[PBEsol] andalusite (Al2SiO5), under 16 GPa: electron effective mass = 0.47 m_e
[PBEsol] Ba2CdN2 (No. 139), +0.5% [110] uniaxial strain (remark: doubtful): electron effective mass = 0.86 m_e
[rVV10] C7H5NO5 (No. 2), (100) in-plane biaxial strain of -1.6%: electron effective mass = 3.24 m_e
[r²SCAN+D3(BJ)] C20H10N2 (No. 2), under 6 GPa: electron effective mass = 1.84 m_e
[PBEsol] Mg3TeSe2 (No. 71), (010) in-plane biaxial strain of +2%: electron effective mass = 0.26 m_e
[r²SCAN+D3(BJ)] Bi2SbGaS6 (R3m), at 6 GPa (remark: doubtful: the gap is so narrow that the bands may be inverted): electron effective mass = 0.23 m_e
[TASK] SrMoS4 (No. 141), (001) in-plane biaxial strain of +4.5%: electron effective mass = 0.81 m_e
[PBEsol] CsAuSe2 (No. 127), under 2 GPa: electron effective mass = 0.48 m_e